crystal  space group  lab value  functional  result
KCuS  Pnma  -  r2SCAN+rVV10  bulk modulus K 20 GPa
Li(NH3)Cl  P21  Li(NH3)Cl (phase not stated): formation enthalpy = -121.1 kcal/mol (single crystal)  optB86b-vdW  E_f -0.92 eV/atom
KFeF4  Cmcm  KFeF4 (phase not stated): Curie-Weiss temperature = -250 K (approximate value)  r2SCAN+U fit to orders  width of the magnon spectrum from mapping the energies of magnetic orders onto a spin model 38 meV; θCW (fit to energies of magnetic configurations) -381 K; spin-wave speed c from a spin model fitted to the energies of magnetic orderings 17.3 km s⁻¹; T_N^MF (total-energy mapping) 372 K
strontium calcium rhodium arsenide SrCaRh4As4  P4/mmm  -  r²SCAN  elastic shear modulus 25 GPa; elastic modulus 67 GPa